First-principles data

With WC, we obtain for the (010) surface plane of zirconium titanium niobium nitride ZrTiNbN3 (No. 44) (6.6 Å slab) (remark: doubtful: it includes the strain energy of another functional's geometry) an E_surf of 1.65 J m-2.
With DFT-LDA, we obtain for the (11-20) surface of CdSnAs2 (R-3m) (6.0 Å film) a WF of 4.64 eV.